Calculated properties

1. ordered Ta0.75Nb0.25C (P-6m2), neutral Ta-site vacancy (site 2 of 2), 32-atom cell, from the pure elements: MS2 (remark: doubtful: it includes the strain energy of another functional's geometry) defect formation energy 4.06 eV
2. MoAs (P6_3/mmc), neutral Mo-site vacancy (site 2 of 2), 32-atom cell, Mo-rich: revTPSS (remark: doubtful: it includes the strain energy of another functional's geometry) defect formation energy 0.44 eV
3. PdSeS (P21/c), neutral S vacancy, 24-atom cell, from the pure elements: MACE-MPA-0 (machine-learned potential) (remark: doubtful: it relaxed to a cell whose proportions differ from the given one's by over 8%) defect formation energy 2.09 eV
4. CuRh2N2Cl2 (R3m), neutral Rh-on-Cu antisite (3-fold site), 28-atom cell, from the pure elements: PBE (remark: doubtful: it includes the strain energy of another functional's geometry) defect formation energy 0.44 eV